Crystal  Symmetry  System  Functional  avg. transverse strain εT [%]
NiAs-type BaO  -  uniaxial strain ε = +2.4% along [1-100]  r²SCAN  -0.730
beta-V2O5  P21/m, #11  uniaxial strain ε = +2.4% along [100]  r2SCAN+D3(BJ)  -0.447
PtCuF6  R-3, #148  uniaxial strain ε = +2% along [0001]  r²SCAN  -0.992
CdZn3O4  P-4m2  +0.5% uniaxial strain along [001]  HSE  -0.214
chalcopyrite CdGeAs2  -  uniaxial strain ε = -3% along [110]  r²SCAN  0.892
ordered Rb0.5K1.5NaAs  P3m1, #156  uniaxial strain ε = -1% along [11-20]  HSE  0.274
NbLaO4  I41/a, #88  uniaxial strain ε = +1.5% along [001]  r²SCAN  -0.344
AlAgZr  P-6m2, #187  uniaxial strain ε = -0.75% along [0001]  r²SCAN  0.234
MoN2  P63/mmc  +1.6% uniaxial strain along [1-100]  r²SCAN  -0.341
ordered Mg0.5Zn0.5O  P-4m2, #115  uniaxial strain ε = -2% along [001]  r²SCAN  0.848
rhombohedral Bi2Te3  R-3m, #166  uniaxial strain ε = -1.2% along [1-100]  r2SCAN+D3(BJ)  0.408
H3SBr  R3m, #160  uniaxial strain ε = -1.5% along [1-100]  HSE06+D3  0.941
CdGa4P4Se  R3m  +1% uniaxial strain along [0001]  r²SCAN  -0.199
PdTe2  P-3m1, #164  uniaxial strain ε = -1.5% along [0001]  r²SCAN  0.301
chalcopyrite SnCdAs2  -  uniaxial strain ε = +1% along [110]  r²SCAN  -0.295
CuAu-type In0.5Ga0.5P  -  uniaxial strain ε = -0.5% along [001]  r²SCAN  0.165
ZrSnS2Te2  P3m1  +1.5% uniaxial strain along [11-20]  rVV10  -0.584
VTa5  P4/mmm, #123  uniaxial strain ε = -1.5% along [110]  r²SCAN  0.569
Al2Ga5SbAs6  R3m, #160  uniaxial strain ε = +3% along [11-20]  GGA-PBEsol  -0.742
Co2Ti2Dy  I4/mmm, #139  uniaxial strain ε = +0.75% along [100]  GGA-PBEsol  -0.250
SbSO  I4/mmm, #139  uniaxial strain ε = -1% along [110]  r²SCAN  0.216
LuScB2O6  R-3  -0.5% uniaxial strain along [0001]  HSE  0.121
ZrHf2Se2Te4  P3m1, #156  uniaxial strain ε = -0.8% along [11-20]  r2SCAN+D3(BJ)  0.154
Pt2TiSe4Te2  P-3m1, #164  uniaxial strain ε = +2% along [11-20]  r2SCAN+D3(BJ)  -0.759
Al2ScN3  P-6m2, #187  uniaxial strain ε = +1.5% along [1-100]  HSE  -0.529
Ga6Se5S  P3m1, #156  uniaxial strain ε = +1.6% along [1-100]  r2SCAN+D3(BJ)  -0.384
SnGe6C  P3m1, #156  uniaxial strain ε = +1.5% along [0001]  r²SCAN  -0.246
r-BN  R3m  +1.5% uniaxial strain along [11-20]  r2SCAN+rVV10  -0.147
AgCuSc2Se4  I-42m  +1.5% uniaxial strain along [001]  r²SCAN  -0.582
3R-MoS2  R3m, #160  uniaxial strain ε = -1% along [1-100]  HSE06+D3  0.226
Ge2S3  R-3, #148  uniaxial strain ε = +1% along [0001]  r2SCAN+rVV10  -0.119
wurtzite InSb  -  uniaxial strain ε = +1.5% along [0001]  r²SCAN  -0.266